First-principles data

binary-encounter-Bethe (BEB) theory on Hartree-Fock orbitals with an ωB97M-V threshold run on gaseous SiH3I, name: iodosilane (remark: not checked against measurements) finished: peak total electron-impact ionization cross section = 9.89 Å², electron energy at the peak of the ionization cross section = 56 eV